Calculated properties

## TaInBa2O6(311) surface [Fm-3m]
r2SCAN results
specific surface energy: 1.32 J m-2

## Hf4GaN2 [P63/mmc], (10-11) surface
r2SCAN results
specific surface energy: 1.88 J m-2

## TiS [P-6m2], (11-20) surface
r2SCAN results
specific surface energy: 1.78 J m-2

## Ni7Ta3(101) surface [P-1], no spin
r²SCAN+rVV10 results
specific surface energy: 3.20 J m-2

## BiTeBr(001) surface [Pmmn]
r²SCAN+rVV10 results
specific surface energy: 0.12 J m-2

## Ca2MgWO6 [P21/c], (001) surface
r²SCAN+rVV10 results
specific surface energy: 1.56 J m-2

## NdNaBr4(01-1) surface [P-1]
r²SCAN+rVV10 results
specific surface energy: 0.24 J m-2

## ZrNd2CaN4(010) surface [Fmm2]
r2SCAN results
specific surface energy: 1.03 J m-2